Al3PAs2 [P3m1] / GFN1-xTB (tight binding) / elastic constant C44: 26.48 GPa / Poisson's ratio (Hill average): 0.303 / Vickers hardness (empirical estimate): 4.690 GPa / longitudinal speed of sound in a polycrystal: 5.710 km/s / transverse speed of sound in a polycrystal: 3.037 km/s / elastic Debye temperature: 363.3 K